First-principles data

formula, symmetry, case, functional, remark, result
one Co atom on a free-standing trigonal-prismatic (1H) MoSe₂ monolayer with two adjacent Se top-bottom pairs missing, -, -, rev-vdW-DF2 on r2SCAN+rVV10 geometries, the same calculation in r2SCAN+rVV10 missed its lab check, "binding energy (at its deepest site, against the free atom, positive if bound) 4.69 eV; energy relative to the free atom (at the transition state for passing through) -3.06 eV; energy relative to an adatom on the pristine sheet (at its deepest site) -2.36 eV; energy relative to an adatom on the pristine sheet (at the transition state for passing through) -0.73 eV"
gaseous CoF(CO)3, -, name: tricarbonylfluorocobalt, ωB97M-V//ωB97X-D3(BJ), not checked against measurements; the double hybrid and the other functionals disagree; a ground state's spin is unsure; spin-contaminated, vertical electron affinity 0.81 eV
amorphous gallium-zinc oxide (1:2 Ga:Zn), -, "Ga atom (bonded to 4 O; 2.28 Å from the defect) at interstitial H (charge -1; as a hydroxyl; nearest metals Ga at 2.3 Å, Ga at 2.5 Å, Ga at 2.6 Å, Zn at 3.1 Å and Zn at 3.1 Å)", HSE06 on r2SCAN geometries, "such values missed their lab check; a learned potential made the glass; metals trap two of the electrons, and in HSE06 such forms are almost never as stable as charge +1", quadrupole coupling C_Q of ⁷¹Ga -14.3 MHz
"Si(111) capped by a monolayer of Cl, one on each topmost Si", -, "etch step Cl2(g) → Cl (held as an anion, near the surface but with no covalent bond to it) + Cl (on its neighbour Si and the site's own Si), with the surface's Si-Si (the named bond) parted (the first reaction of Cl2 near the Si-Si back bond of (*Si)2SiCl2; once the site has reacted with 1 Cl2), surface unit cell of 1.15 nm²", HSE06-D3(BJ)//r2SCAN+rVV10, r2SCAN+rVV10 missed its lab check on barriers; an adsorbed atom starts beneath the surface; another bond may react more easily; includes the strain of a crowded layer, activation barrier (from the adsorbed state) 1.37 eV; transition-state energy (relative to the separated reactants) 1.17 eV; reverse barrier 1.06 eV; overall barrier (largest rise from any state to a later one) 1.37 eV
CH₃N(CH₂)CH₃* dissociation to CH₃N(CH)CH₃* + H* at the (111) surface of rhodium, -, -, harmonic transition-state theory on r2SCAN+rVV10//rev-vdW-DF2, the same calculation in rev-vdW-DF2 missed its lab check on barriers; the slab's lower magnetic state isn't used, "log10 of the forward rate constant in s⁻¹ (200 °C) 10.3; log10 of the forward rate constant in s⁻¹ (300 °C) 10.7; log10 of the forward rate constant in s⁻¹ (400 °C) 11.0; log10 of the backward rate constant in s⁻¹ (300 °C, per site at unit coverages) 7.3"
gas-phase reaction SiBr3 → SiBr2 + Br, -, -, a collision-limit estimate on r2SCAN-D4//PBE0-D3(BJ), not checked against measurements, log10 of an upper bound on the high-pressure rate constant in s⁻¹ (200 °C) -10.1; log10 of an upper bound on the high-pressure rate constant in s⁻¹ (300 °C) -5.5; log10 of an upper bound on the high-pressure rate constant in s⁻¹ (400 °C) -2.3
amorphous gallium-zinc oxide (1:5 Ga:Zn), -, "O atom (neighbours Ga at 1.84 Å (which has 3 O), Zn at 1.95 Å (4 O), Zn at 1.96 Å (4 O); 2.88 Å from the defect) at an O vacancy (charge +1; the missing O was bonded to 1 Ga and 2 Zn; nearest metals Ga at 1.8 Å, Zn at 2.0 Å, Zn at 2.7 Å, Zn at 2.8 Å and Zn at 2.8 Å)", r2SCAN, a learned potential made the glass; this form is never the stable one in HSE06, net s spin on the atom (in its PAW sphere) 0.005 electrons; net p spin on the atom (in its PAW sphere) 0.067 electrons
interstitial hydrogen in amorphous indium gallium zinc oxide (In:Ga:Zn = 1:2:1), -, "171-atom supercell, sample 8, EF at the CBM, referenced to ½H₂", HSE06, "a learned potential made the glass; the activation energy is too high, to judge by measurements", lowest formation energy plus long-range migration barrier (charge +1) 0.61 eV
the gas-phase oxidative addition Mo(CO)5 + H2O → MoH(OH)(CO)5, -, -, transition-state theory with Eckart tunneling on r2SCAN-D4//ωB97X-D3(BJ), the same calculation in ωB97M-V missed its lab check on rates; may be far slower at low pressure, "log10 of the rate constant in cm³ molecule⁻¹ s⁻¹ (100 °C, high-pressure limit) -26.1; log10 of the rate constant in cm³ molecule⁻¹ s⁻¹ (200 °C, high-pressure limit) -23.3; log10 of the rate constant in cm³ molecule⁻¹ s⁻¹ (300 °C, high-pressure limit) -21.4; log10 of the rate constant in cm³ molecule⁻¹ s⁻¹ (400 °C, high-pressure limit) -20.0"
S substituting for W at the coincidence interface of tetragonal WSi₂(110) with Ti-terminated TiN(111), -, "1 solute per 0.71 nm², 4:9 surface unit cell match, twist angle 0.2°, TiN strain 1.2% and 0.4%", r2SCAN, "this method missed its lab check; an idealized interface, with no sites tried inside the TiN; the conductor would break within itself first", Rice-Wang change in the work of separation per solute atom (negative if embrittling) (solute on the TiN fracture surface) -4.34 eV; change in the work of separation per area (solute on the TiN fracture surface) -0.98 J/m²
β-Si₃N₄, P6₃/m, "yttrium-on-silicon substitution (Y_Si), charge +1, spin 1, about Cs symmetry, nucleus: Si with 4 N at 1.70 to 1.78 Å, 1.78 Å from the atom with the most spin", DD-PBE0 on HSE06 geometries, -, net spin on the atom (in its Voronoi cell) -0.003 electrons
gas-phase electron-impact dissociative ionization AlCl(SH) + e⁻ → SH⁺ + AlCl + 2e⁻, -, -, ωB97M-V//ωB97X-D3(BJ), not checked against measurements, thermochemical threshold energy at 0 K 12.23 eV
"hydroxylated monoclinic HfO2(-111), with 2.3 terminal OH and 2.3 bridging OH per nm²", -, "band of the antisymmetric C-H stretch of CH3 bonded to N (the lower in wavenumber of 2 such; one mode per cell) at the reacting site after the step O-H* + SiMe2(NMe2)2 → O-SiMe2(NMe2)* + HNMe2, 1.3 nm² cell", rev-vdW-DF2, such values missed their lab check in r2SCAN+rVV10; the product may have lower forms, harmonic wavenumber 2965 cm-1
RuAl, Pm-3m, Zr on Ru's site at the top of the slip by [001] on (110), RPBE on r2SCAN geometries, "not checked against measurements; the reference site may not be converged; the straight path's top, though a path that relaxes sideways is lower", "segregation energy (on the site nearest the fault plane, negative if bound) -0.527 eV"
amorphous oxide with a metal composition of In:Ga:Zn = 1:1:2, -, "Zn atom (neighbours O at 1.95, 1.96, 2.00 and 2.14 Å; H at 1.67 Å; nearest metal Zn at 2.82 Å; 1.67 Å from the defect) at interstitial H (charge 0; as H on metal; nearest metals Zn at 1.7 Å, In at 2.2 Å, Zn at 2.4 Å, Zn at 2.6 Å and Zn at 3.2 Å)", HSE06 on r2SCAN geometries, a learned potential made the glass; the structure isn't a minimum in HSE06; the isotropic part lacks core polarization; this form is never the stable one in HSE06, isotropic ⁶⁷Zn hyperfine coupling -47.0 MHz; principal ⁶⁷Zn hyperfine value (smallest in size) -29.4 MHz; principal ⁶⁷Zn hyperfine value (middle in size) -42.9 MHz; principal ⁶⁷Zn hyperfine value (largest in size) -68.7 MHz
"slab model of the orthorhombic Pca21 ZrO₂ (100) surface (free-standing, 12 cation layers)", -, "c as the polar axis, unpassivated", r2SCAN+rVV10, not checked against measurements, surface energy (mean of both faces) 1.8 J/m2; energy relative to the bulk monoclinic (P21/c) phase 272.3 meV per cation; energy of the crystal that it was cut from relative to the bulk monoclinic (P21/c) phase 34.8 meV per cation; magnitude of the difference between its faces' vacuum levels 0.00 eV
layer of F adatoms on Si-terminated IrSi (011) (axes b < a < c), -, 1.57 nm² surface supercell, rev-vdW-DF2, not checked against measurements, "mean formation energy per adsorbate (0.6 per nm², against F2(g)) -4.34 eV; mean formation energy per adsorbate (2.5 per nm², against F2(g)) -4.33 eV; mean formation energy per adsorbate (5.1 per nm², against F2(g)) -4.26 eV"
the reaction CH3CHOH* → CH3CHO* + H* on W(110), -, -, harmonic transition-state theory on RPBE//rev-vdW-DF2, -, "log10 of the forward rate constant in s⁻¹ (200 °C) 7.9; log10 of the forward rate constant in s⁻¹ (300 °C) 8.8; log10 of the forward rate constant in s⁻¹ (400 °C) 9.4; log10 of the backward rate constant in s⁻¹ (300 °C, per site at unit coverages) -2.9"
bare a-InGaZnO₄, -, "surface Ga atom (bonded to 3 O, and to C of the adsorbate; 1.5 Å below the adsorbate-free surface's top heavy atom) beside reacted GaMe3 (split into C2H6Ga (on O) and CH3 (on Ga)), θ = 0.86 nm⁻²", PBEsol ΔSCF on r2SCAN+rVV10 geometries, "its lab check passed, but had no case like this; one small patch, and a learned potential made the glass; other products may be lower", core-level Ga 2p3/2 binding-energy shift (relative to the substrate's own line) -0.59 eV
the first transition state in the aqueous oxidation of the Si-Ge bond of Si(OH)3-GeH3 (a cluster model of SiGe) by H2O2, -, "3 further explicit waters, etchant at 1 mol/L, multistep oxidation; at this point: Si-O forms and H transfer", ωB97M-V/SMD//B3LYP-D4, -, Si-Ge Wiberg bond order (bond to the leaving group) 0.85; intrinsic atomic orbital charge on the central Si 1.54 e; intrinsic atomic orbital charge on the leaving Ge 0.12 e; Si-O Wiberg bond order (forming bond) 0.35
elementary step SiH₃Br* + * → SiH₂Br* + H* on Mo₅Si₃(110) with Si termination, -, -, r2SCAN+rVV10//rev-vdW-DF2, not checked against measurements, reaction energy (each species adsorbed separately) -0.76 eV
"bare Si(100), with buckled dimers (p(2×2)) versus amorphous Si3N4 with 4.3 NH2 and 4.3 NH per nm²", -, "initial uptake of AsH3 with no inhibitor, precursor pressure at the surface 10 Pa", transition-state theory on rev-vdW-DF2//r2SCAN+rVV10 (no better than guessing on published processes), "this method missed its lab check on sticking probabilities; first steps on ideal surfaces, not a film's selectivity; one patch of a glass that a learned potential made; the limits are for a further step that takes 1 s or no time; the slab has a lower form; this approach missed its lab check on selectivity", lower limit of log10 of the uptake rate on bare Si over that on Si3N4 (400 °C) 7.5; lower limit of log10 of the uptake rate on bare Si over that on Si3N4 (500 °C) 4.8; lower limit of log10 of the uptake rate on bare Si over that on Si3N4 (600 °C) 2.8; upper limit of log10 of the uptake rate on bare Si over that on Si3N4 (400 °C) 16.3; upper limit of log10 of the uptake rate on bare Si over that on Si3N4 (500 °C) 16.0; upper limit of log10 of the uptake rate on bare Si over that on Si3N4 (600 °C) 14.5
amorphous In-Ga-Zn oxide (In:Ga:Zn = 1:3:2), -, "Zn atom (bonded to 4 O; 3.88 Å from the defect) at interstitial H (charge -1; as a hydroxyl; nearest metals Zn at 2.5 Å, In at 2.7 Å, Ga at 2.8 Å, In at 2.8 Å and In at 3.0 Å)", LAK on r2SCAN geometries, "such values missed their lab check; a learned potential made the glass; metals trap two of the electrons, and in HSE06 such forms are almost never as stable as charge +1; includes a lasting rearrangement of the glass", quadrupole coupling C_Q of ⁶⁷Zn 17.3 MHz
zinc-blende AlP, F-43m, "H on P's site, charge +2, H relaxed off the site", PBEsol, -, on-site force constant of H (softest direction) 1.5 eV/Å²; on-site force constant of H (intermediate direction) 1.9 eV/Å²; on-site force constant of H (stiffest direction) 2.9 eV/Å²
Ruddlesden-Popper Sr5Ti4O13, -, "(001) film at +2% biaxial strain, space group Cmc21, the ideal Ruddlesden-Popper cell's axes a ≤ b, single domain at 0 K and fixed strain", PBEsol, "the same calculation in r2SCAN+rVV10 missed its lab check; the cell is polar, so this may be a frozen ferroelectric's response", permittivity between fields of ±1 MV/cm (normal to the film) 36.2; polarization induced by 1 MV/cm (normal to the film) 3.12 μC/cm²; energy density stored at 1 MV/cm (normal to the film) 1.56 J/cm³
the reaction CH3CCHCCH* → CH2CCHCCH* + H* on Mo(321), -, -, rev-vdW-DF2, this method missed its lab check, activation barrier from the adsorbed reactant 0.44 eV
cyclo[CH(CH3)CH2CH2CH2CH2] adsorbed on Si-terminated ZrSi2(021) (axes c < a < b), -, -, detailed balance with unit sticking on r2SCAN+rVV10//rev-vdW-DF2, the same calculation in rev-vdW-DF2 missed its lab check on binding energies, log10 of the desorption rate constant in s⁻¹ (200 °C) 11.7; log10 of the desorption rate constant in s⁻¹ (300 °C) 12.4; log10 of the desorption rate constant in s⁻¹ (400 °C) 13.0
"methylated amorphous SiO2 (a model of SiOCH), with 2.8 Si-CH3 and 1.4 OH per nm²", -, "reaction O-H* + Ru(chd)(CO)3 → O-Ru(CO)3(chd·H)* (Ru(chd)(CO)3 = tricarbonyl(1,3-cyclohexadiene)ruthenium), 1.45 nm² cell", HSE06-D3(BJ)//r2SCAN+rVV10, not checked against measurements; one patch of a glass that a learned potential made; the slab may have a lower form, reaction energy (from the separated reactants to the adsorbed products) -0.40 eV
the reaction Ru(PF2)2(PF3)2* → Ru(PF2)(PF3)2* + PF2* on Ru(0001), -, -, rev-vdW-DF2, this method puts whole depositions too far uphill, reaction energy (each species adsorbed separately) 0.17 eV
Al(C₂H₅)₂(ads) + TiCl₄(ads) → Al(C₂H₅)₂Cl(ads) + TiCl₃(ads) on Al-terminated γ-TiAl(110), -, -, harmonic transition-state theory on r2SCAN+rVV10//rev-vdW-DF2, the same calculation in rev-vdW-DF2 missed its lab check on barriers; the energy of spin polarization is rev-vdW-DF2's; the program warned about an electronic state; the slab's lower magnetic state isn't used; a reactant or product has no intact minimum, "log10 of the backward rate constant in s⁻¹ (300 °C, per site at unit coverages) 9.9"
the gas-phase reaction [ZnFCl]2 → 2 ZnFCl, -, -, r2SCAN-D4//PBE0-D3(BJ), not checked against measurements, dissociation enthalpy at 298 K 134.9 kJ/mol
gas-phase dissociative electron attachment e⁻ + FeCpH(CO) → FeCp(CO)⁻ + H, -, -, r2SCAN-D4//ωB97X-D3(BJ), not checked against measurements, thermochemical threshold energy at 0 K 1.53 eV